O vacancy with added F near the amorphous HfO2/amorphous In3GaZn2O8 interface, 2.9 Å into the amorphous In3GaZn2O8 from interface 1
functional: HISS
remark: one site in one model; shallow levels aren't counted
charge state stable throughout the band gap of amorphous In3GaZn2O8: 1 e

complex of one oxygen vacancy and 2 fluorine atoms near the a-Al2O3/a-In3GaZn2O8 interface, 0.4 Å into the amorphous Al2O3 from interface 2
functional: DFT (r2SCAN)
remark: one site in one model; shallow levels aren't counted; includes a wider rearrangement of the stack
charge state stable throughout the band gap of amorphous In3GaZn2O8: 0.00 e